DFT (r2SCAN) predicts that an O_C center (next to 1 Al) in Y3AlC3 (space group Pmma, no. 51) (1 in 12) has a near-Fermi-level density of states (DOS, window half-width ≈ 0.4 eV) of 0.292 states/eV per atom.

DFT (r2SCAN) predicts that a neutral Mg_Ca center (next to 3 Ag, 6 Ca and 5 Mg) in Ca3Mg2Ag (space group C2/m, no. 12) (36-atom cell) has a near-Fermi-level density of states (DOS, window half-width ≈ 0.4 eV) of 0.709 states/eV per atom.

r²SCAN+D3(BJ) gives B8 AlP a near-Fermi-level density of states (DOS, window half-width ≈ 0.4 eV) of 0.155 states/eV per atom.

MS0 predicts that Ti4CoIr3Ge4 (space group Pm) has a near-Fermi-level density of states (DOS, window half-width ≈ 0.4 eV) of 0.647 states/eV per atom.

hybrid DFT (HSE06) gives In substituting for Sn in La3RhAl3Sn2 (space group P31m) (1 in 6) a near-Fermi-level density of states (DOS, window half-width ≈ 0.4 eV) of 0.321 states/eV per atom.

DFT (r2SCAN) gives a neutral Va_Zr center in Zr2WSi2 (space group P4/mbm, no. 127) (30-atom cell) a near-Fermi-level density of states (DOS, window half-width ≈ 0.4 eV) of 0.420 states/eV per atom.

DFT-PBEsol gives an Al_Fe center in FeV2O4 (space group Fd-3m, no. 227) (1 in 4) a near-Fermi-level density of states (DOS, window half-width ≈ 0.4 eV) of 0.760 states/eV per atom, a spin polarisation in the vicinity of the Fermi level of 76.27 %, a total magnetization of the cell of 4.476 μB and a highest spin moment of any atom of 3.102 μB.

DFT-PBEsol gives a neutral Va_Ga center (5-fold site) in Y2Ni4Ga3Si (space group P-4m2, no. 115) (30-atom cell) a near-Fermi-level density of states (DOS, window half-width ≈ 0.4 eV) of 0.655 states/eV per atom.

HISS predicts that a Tl_In center (site 2 of 3) in Pt3In2 (space group P63/mmc, no. 194) (1 in 16) (remark: doubtful) has a near-Fermi-level density of states (DOS, window half-width ≈ 0.4 eV) of 0.144 states/eV per atom.

SCAN gives TaNi2Al3 (space group P4/mmm, no. 123) a near-Fermi-level density of states (DOS, window half-width ≈ 0.4 eV) of 0.396 states/eV per atom.

DFT (r2SCAN) predicts that Nb5Rh (space group P2/m, no. 10) has a near-Fermi-level density of states (DOS, window half-width ≈ 0.4 eV) of 0.815 states/eV per atom, a shear modulus (VRH average) of 60.34 GPa, a Young's modulus (Voigt–Reuss–Hill average) of 164.1 GPa, a Poisson's ratio (Voigt–Reuss–Hill average) of 0.360, a polycrystalline longitudinal sound velocity of 5.495 km/s and an aggregate shear-wave velocity V_S of 2.570 km/s.

hybrid DFT (HSE06) gives a neutral Ti vacancy in ScTi2PtN (space group I4/mcm) (30-atom cell) a near-Fermi-level density of states (DOS, window half-width ≈ 0.4 eV) of 0.426 states/eV per atom.

hybrid DFT (HSE06) gives a Lu_Ti center in γ-TiAl (1 in 16) a near-Fermi-level density of states (DOS, window half-width ≈ 0.4 eV) of 0.586 states/eV per atom.

r²SCAN+D3(BJ)-ATM gives a neutral Cu_La center (12-fold site) in La3PdCu3 (space group Imm2, no. 44) (35-atom cell) a near-Fermi-level density of states (DOS, window half-width ≈ 0.4 eV) of 0.748 states/eV per atom.

hybrid DFT (HSE06) predicts that a Nb_W center (site 1 of 2) in W3O8 (space group P2/c, no. 13) (1 in 12) (remark: doubtful: the cell isn't fully relaxed) has a near-Fermi-level density of states (DOS, window half-width ≈ 0.4 eV) of 0.217 states/eV per atom.

DFT (LDA) predicts that La2Ir3PdAl4 (space group P-4m2, no. 115) has a near-Fermi-level density of states (DOS, window half-width ≈ 0.4 eV) of 0.654 states/eV per atom.

TM gives an As_C center in Sn2Si5C (space group Pm, no. 6) (1 in 4) a near-Fermi-level density of states (DOS, window half-width ≈ 0.4 eV) of 0.204 states/eV per atom.

OFR2 predicts that a Zn_Ir center in pyrite-type IrO2 (1 in 16) has a near-Fermi-level density of states (DOS, window half-width ≈ 0.4 eV) of 0.597 states/eV per atom.

DFT (r2SCAN) gives a neutral Va_Si center in LaIrCoSi2 (space group I-4m2, no. 119) (25-atom cell) a near-Fermi-level density of states (DOS, window half-width ≈ 0.4 eV) of 0.522 states/eV per atom.

SCAN gives SrCaLaFe3O9 (space group P3m1, no. 156) a near-Fermi-level density of states (DOS, window half-width ≈ 0.4 eV) of 0.228 states/eV per atom, a spin polarisation in the vicinity of the Fermi level of -15.01 % and a highest spin moment of any atom of 3.437 μB.

DFT-PBEsol gives an In_Ga center (next to 1 N) in Ga3N2P (space group P3m1, no. 156) (1 in 12) a near-Fermi-level density of states (DOS, window half-width ≈ 0.4 eV) of 0.096 states/eV per atom.

DFT (r2SCAN) gives a neutral Va_Cu center in Sc2CuGa2 (space group C2/m, no. 12) (30-atom cell) a near-Fermi-level density of states (DOS, window half-width ≈ 0.4 eV) of 0.634 states/eV per atom.

r²SCAN+rVV10 predicts that Mo2V2S7Se (space group P3m1) has a near-Fermi-level density of states (DOS, window half-width ≈ 0.4 eV) of 0.158 states/eV per atom, a spin polarisation in the vicinity of the Fermi level of -54.40 % and a highest spin moment of any atom of 0.949 μB.

DFT (r2SCAN) predicts that Ti3Cu (space group P4/mmm, no. 123) has a near-Fermi-level density of states (DOS, window half-width ≈ 0.4 eV) of 0.964 states/eV per atom.

r²SCAN-L predicts that Zr4FeNi (space group I422) has a near-Fermi-level density of states (DOS, window half-width ≈ 0.4 eV) of 1.128 states/eV per atom.

DFT-PBEsol gives a Zn_Fe center (site 2 of 2) in Fe4Ir7Ni (space group P-3m1, no. 164) (6.25% Zn) a near-Fermi-level density of states (DOS, window half-width ≈ 0.4 eV) of 1.127 states/eV per atom, a spin polarisation in the vicinity of the Fermi level of 4.66 %, a total magnetization of the cell of 34.25 μB and a highest spin moment of any atom of 2.414 μB.

DFT-PBEsol gives vanadium on the lanthanum site in rhombohedral perovskite LaNiO3 (1 in 8) (remark: doubtful) a near-Fermi-level density of states (DOS, window half-width ≈ 0.4 eV) of 0.419 states/eV per atom, a total magnetization of the cell of 0.000 μB, a highest spin moment of any atom of 0.000 μB and a spin polarisation in the vicinity of the Fermi level of -7.64 %.

BLYP gives a neutral B_i center in Z phase (NbCrN) (24-atom cell) a near-Fermi-level density of states (DOS, window half-width ≈ 0.4 eV) of 0.409 states/eV per atom.

hybrid DFT (HSE06) predicts that Y3AlN (space group Cmcm) has a near-Fermi-level density of states (DOS, window half-width ≈ 0.4 eV) of 0.532 states/eV per atom.

HSEsol predicts that Ag substituting for Ni in Ir2CoNiAl4 (space group P4/mmm) (1 in 4) has a near-Fermi-level density of states (DOS, window half-width ≈ 0.4 eV) of 0.205 states/eV per atom, a spin polarisation in the vicinity of the Fermi level of 30.02 %, a total magnetization of the cell of 4.33 μB and a highest spin moment of any atom of 1.418 μB.

vdW-DF2 gives Sc6P2As3Sb (space group P-1, no. 2) a near-Fermi-level density of states (DOS, window half-width ≈ 0.4 eV) of 0.161 states/eV per atom.

DFT-PBEsol gives Nb2WMo8 (space group C2/m, no. 12) a near-Fermi-level density of states (DOS, window half-width ≈ 0.4 eV) of 0.537 states/eV per atom, a shear modulus (VRH average) of 118.3 GPa, a Young's modulus (Voigt–Reuss–Hill average) of 309.0 GPa, a Poisson's ratio (Voigt–Reuss–Hill average) of 0.305, a polycrystalline longitudinal sound velocity of 6.217 km/s and an aggregate shear-wave velocity V_S of 3.291 km/s.